Calculated properties

At the r²SCAN level, a (01-1)-oriented triclinic Ag15Cd8ZnAlGe7Se32 surface (P1) shows a specific surface energy of 0.31 J/m².
At the r2SCAN+rVV10 level, Cs2PtZnBi2 (P-4m2) shows a net magnetization of 0.00 μ_B/atom.
According to r²SCAN, orthorhombic Mn2GaAl3B2 (Pmmn) has a ρ of 4.87 g cm⁻³, an energy above the convex hull of competing phases of 59 meV/atom, an energy of cohesion of 4.24 eV atom⁻¹ and a Fermi-level density of states of 0.29 per eV per atom.
According to r²SCAN, a (012)-oriented orthorhombic FeCo2Si3 surface (P212121) has a work function Φ of 4.82 eV.
At the HSE level, BiAuO3 (Pbcm) shows an atomic volume of 15.0 A^3/atom.
At the r²SCAN level, monoclinic La4Ni3Ir (Pm) shows an elastic shear modulus of 12 GPa and an E-modulus of 35 GPa.
At the r²SCAN level, cubic FeOs (Pm-3m) shows an atomic volume of 12.9 A^3/atom.
At the r²SCAN level, tetragonal Zr(CN2)2 (P42/mnm) shows an atomic volume of 17.5 A^3/atom.
According to r²SCAN, Lu2Fe3O7 (Pnnm) has an elastic shear modulus of 63 GPa and an E-modulus of 166 GPa.
According to r²SCAN, tetragonal Fe3PdAl4 (P4/mmm) has an elastic shear modulus of 84 GPa and an E-modulus of 211 GPa.
According to r²SCAN, cubic Mg3WN4 (I-43m) has an elastic shear modulus of 127 GPa and an E-modulus of 309 GPa.
At the HSE level, hexagonal Al3SbBr6 (P63) shows a theoretical energy band gap of 3.12 eV.
At the r²SCAN level, the (110) surface of InGa2N3 (Cmc21) shows a specific surface energy of 1.77 J/m².
At the r²SCAN level, a (201)-oriented tetragonal BaCaSc2O5 surface (P4/mmm) shows a specific surface energy of 1.11 J/m².
According to r²SCAN, rhombohedral Sr3SnSeS3 (R3m) has an atomic volume of 28.5 A^3/atom.
According to r2SCAN+rVV10, monoclinic AgZnGaSe3 (Cm) has a Se vacancy formation energy E_vac at the surface of 1.86 eV.